Computed values

[r2SCAN+D3(BJ)] Gd2In2Se5S (Cm): electron effective mass m* = 0.17 m₀
[r2SCAN+D3(BJ)-ATM] Lu4N2O3 (C2/m): electron effective mass m* = 0.78 m₀
[r2SCAN meta-GGA] Sr2GaBiO6 (C2/m): electron effective mass m* = 0.45 m₀
[TASK] InGaAl3N5 (R3m): electron effective mass m* = 0.32 m₀
[optB88-vdW] InGaBP3 (Imm2): electron effective mass m* = 0.35 m₀
[TPSS] GaAl4P5 (I-4m2) (remark: doubtful): electron effective mass m* = 0.33 m₀
[optB88-vdW] Rb2PbAs2 (Ibam): electron effective mass m* = 0.14 m₀
[SOGGA] PbCd5Te2S4 (P1): electron effective mass m* = 0.27 m₀